Calculated properties

lanthanum aluminum tantalum oxide (LaAlTa2O8) (C2) by MACE-MPA-0 (machine-learned potential) -> cell volume per atom 13.5 Å³ per atom
thallium vanadium selenide (Tl3VSe4) (I-43m), -4.5% (001) biaxial strain by r²SCAN0 -> computed smallest valence-to-conduction band gap at the same k-point 2.748 eV
intermetallic Ag4CuAl5 (P-6m2), [11-20], [0001] shear strain component = +3.38% by GGA-PBEsol -> computed energy band gap 0.00 eV
H2PbMoO6 (R-3) by GGA-PBE -> computed smallest valence-to-conduction band gap at the same k-point 1.088 eV
SiSSe (P3m1), [1-100], [0001] shear strain component = +0.75% by r²SCAN0 -> computed smallest valence-to-conduction band gap at the same k-point 3.141 eV
strontium lead titanium oxide (SrPbTi2O6) (Pmm2) by MACE-MPA-0 (machine-learned potential) -> frequency of the lowest Γ-point optical mode (negative values denote imaginary frequencies) 70.27 cm-1
intermetallic MnFe3Co2Ni2 (Fmmm), -1% (001) biaxial strain by DFT-LDA -> computed energy band gap 0.00 eV
Pb2TeS (Cm) by PET-OMat-S (machine-learned potential) -> enthalpy of formation -0.45 eV atom⁻¹